1. Ba3HfSn2O9 [P-3m1, trigonal], tin-site bismuth, x_Bi = 16.7%: r2SCAN net spin magnetization integrated over the cell 0.926 μ_B, maximum spin magnetic moment on a single atom 0.159 μ_B
2. MgZn2SeTe2 [P3m1, trigonal], neutral interstitial hydrogen, 24-atom host supercell: optPBE-vdW (remark: doubtful) net spin magnetization integrated over the cell 0.221 μ_B, maximum spin magnetic moment on a single atom 0.032 μ_B
3. 24R-carborundum [R3m, rhombohedral], silicon-site beryllium (site 4 of 8), x_Be = 12.5%: B1WC (remark: doubtful) net spin magnetization integrated over the cell 0.289 μ_B, maximum spin magnetic moment on a single atom 0.174 μ_B
4. Ba3Au2Zn2As4 [P-3m1, trigonal], gold-site cadmium, substituted fraction x = 1/6: SOGGA (remark: doubtful: the moment doesn't fit the electron count, so bands are partly filled on this k-mesh) net spin magnetization integrated over the cell 0.535 μ_B, maximum spin magnetic moment on a single atom 0.018 μ_B